Q: What does r2SCAN with spin–orbit coupling give for electrons in MgCd2Se3 (Imm2)?
A: The Seebeck coefficient at 300 K (doping 1e+18 per cm³) is -254 μV/K, the Seebeck coefficient at 300 K (doping 1e+19 per cm³) is -94 μV/K and the Seebeck coefficient at 300 K (doping 1e+20 per cm³) is -25 μV/K.

Q: What does HSE06 with spin–orbit coupling give for mobile holes (h⁺) in cubic CaTa2O6 (Pm-3)?
A: The Seebeck coefficient at 900 K (doping 1e+18 per cm³) is 863 μV/K, the Seebeck coefficient at 900 K (doping 1e+19 per cm³) is 665 μV/K, the Seebeck coefficient at 900 K (doping 1e+20 per cm³) is 467 μV/K and the Seebeck coefficient at 900 K (doping 1e+21 per cm³) is 269 μV/K.

Task: estimate the r2SCAN+rVV10 result for TeS2 (C2).
Answer: highest phonon frequency 421 cm-1, highest longitudinal phonon frequency at gamma 414 cm-1, mean phonon frequency 179 cm-1, Debye temperature of the mean phonon frequency 344 K, widest phonon gap 88 cm-1 and zero point energy 33.3 meV/atom

Task: estimate the r2SCAN+rVV10 result for monoclinic RhSeF (C2/m).
Answer: mean on site force constant (Rh) 305 N/m, mean on site force constant (Se) 212 N/m and mean on site force constant (F) 87 N/m

Q: What does DFT-r2SCAN give for chalcopyrite CuGaS2 (I-42d)?
A: The vibrational free energy (50 K) is 40 meV/atom, the vibrational free energy (100 K) is 37 meV/atom, the vibrational free energy (200 K) is 21 meV/atom, the vibrational free energy (298 K) is -5 meV/atom, the vibrational free energy (600 K) is -124 meV/atom and the vibrational free energy (1000 K) is -342 meV/atom.

Q: What does r2SCAN with spin–orbit coupling give for holes in CaBi2O6 (P42/mnm) (remark: The undoped crystal's own electrons and holes change the coefficient by 10 μV/K or more up to 10¹⁹ per cm³ at 300 K, up to 10²⁰ at 600 K and up to 10²¹ at 900 K, and the second set's often at heavier doping and lower temperature too. Those values, of which some even have their sign reversed, hang on the gap, and on giving electrons and holes the same relaxation time. r2SCAN usually makes a gap too narrow. HSE06 gives these bands a gap of 0.99 eV)?
A: The highest power factor over relaxation time (300 K) is 5.9 ×10¹⁰ W/(m K² s), the highest power factor over relaxation time (600 K) is 13 ×10¹⁰ W/(m K² s) and the highest power factor over relaxation time (900 K) is 17 ×10¹⁰ W/(m K² s).

Task: estimate the HSE06 with spin–orbit coupling result for negative charge carriers (e⁻) in tetragonal BaGe2As2 (P42mc).
Answer: Seebeck coefficient at 300 K (doping 1e+18 per cm³) -462 μV/K, Seebeck coefficient at 300 K (doping 1e+19 per cm³) -269 μV/K, Seebeck coefficient at 300 K (doping 1e+20 per cm³) -112 μV/K and Seebeck coefficient at 300 K (doping 1e+21 per cm³) -24 μV/K

Task: estimate the r2SCAN with spin–orbit coupling result for monoclinic CuGe2P3 (Cc) (remark: The undoped crystal's own electrons and holes change the coefficient by 10 μV/K or more up to 10¹⁸ per cm³ at 300 K, up to 10¹⁹ at 600 K and up to 10²⁰ at 900 K, and the second set's often at heavier doping and lower temperature too. Those values, of which some even have their sign reversed, hang on the gap, and on giving electrons and holes the same relaxation time. r2SCAN usually makes a gap too narrow. HSE06 gives these bands a gap of 0.64 eV).
Answer: undoped carriers of each sign (300 K) 1.8e+17 per cm³, undoped carriers of each sign (600 K) 3.7e+18 per cm³ and undoped carriers of each sign (900 K) 1.5e+19 per cm³

Task: estimate the HSE06 with spin–orbit coupling result for negative charge carriers (e⁻) in monoclinic InSiTe3 (C2/m).
Answer: highest power factor over relaxation time (300 K) 8.8 ×10¹⁰ W/(m K² s), highest power factor over relaxation time (600 K) 25 ×10¹⁰ W/(m K² s) and highest power factor over relaxation time (900 K) 40 ×10¹⁰ W/(m K² s)

Task: estimate the r2SCAN with spin–orbit coupling result for orthorhombic Sr3Al2Si2 (Immm) (remark: The undoped crystal's own electrons and holes change the coefficient by 10 μV/K or more up to 10²¹ per cm³ at 300 K, up to 10²¹ at 600 K and up to 10²¹ at 900 K, and the second set's often at heavier doping and lower temperature too. Those values, of which some even have their sign reversed, hang on the overlap, and on giving electrons and holes the same relaxation time. r2SCAN can close a real gap. HSE06 gives these bands no gap).
Answer: undoped Seebeck coefficient (300 K) -2 μV/K, undoped Seebeck coefficient (600 K) -5 μV/K and undoped Seebeck coefficient (900 K) -9 μV/K

Task: estimate the r2SCAN+rVV10 and r2SCAN result for monoclinic Sn2OF2 (C2/m).
Answer: electron Frohlich coupling 2.85, electron polaron binding 119 meV, electron polaron mass 1.5 m_e, hole Frohlich coupling 3.82, hole polaron binding 162 meV and mean longitudinal polar phonon 40 meV

Task: estimate the HSE06 with spin–orbit coupling result for negative charge carriers (e⁻) in monoclinic BaTe3O8 (C2/c).
Answer: Seebeck coefficient at 600 K (doping 1e+18 per cm³) -650 μV/K, Seebeck coefficient at 600 K (doping 1e+19 per cm³) -453 μV/K, Seebeck coefficient at 600 K (doping 1e+20 per cm³) -266 μV/K and Seebeck coefficient at 600 K (doping 1e+21 per cm³) -97 μV/K